| crystal | symmetry | system | theory | remark | result |
|---|---|---|---|---|---|
| C49 zirconium disilicide | - | biaxially strained by +0.5% in the (001) plane | SevenNet-l3i5 (machine-learned potential) | - | strain energy per atom 0.522 meV/atom; mean in-plane stress (negative in compression) 0.990 GPa |
| Ba2LaNbO6 | C2/m | -3% biaxial strain in the (001) plane, other dimensions held | PET-OMAD-S (machine-learned potential) | - | strain energy per atom 23.05 meV/atom; mean in-plane stress (negative in compression) -8.157 GPa |
| Ge₅Si₉ | Cm, No. 8 | +3.6% shear deformation between [001] and [010] | PET-MAD-S 1.6 (machine-learned potential) | - | strain energy per atom 5.365 meV/atom; σ_shear 2.201 GPa |
| WMo₃O₁₂ | - | nanosheet, ΔL/L0 = +2% along the in-plane direction orthogonal to a shortest lattice vector, other dimensions clamped | PBEsol | - | strain energy per atom 3.611 meV/atom; uniaxial stress (tension positive) 3.903 N/m |
| BeCd₄Se₂Te₃ | Cm, No. 8 | ε_[001] = +1%, uniaxial | r²SCAN | - | strain energy per atom 0.277 meV/atom; σ (uniaxial, tension positive) 0.332 GPa |
| Cu₃Sn | P6₃/mmc, No. 194 | +3% [1-100] uniaxial strain, lateral dimensions fixed | r²SCAN | doubtful: the k-mesh, or the interpolation on it, may be too coarse | strain energy per atom 5.376 meV/atom |
| indium antimonide (InSb) | - | ε_[111] = +2.4%, uniaxial | rev-vdW-DF2 | - | strain energy per atom 3.769 meV/atom; σ (uniaxial, tension positive) 1.400 GPa |
| YScN₂ | P4/mmm, No. 123 | ε_[110] = +1.6%, uniaxial | WC | - | strain energy per atom 3.148 meV/atom; σ (uniaxial, tension positive) 4.898 GPa |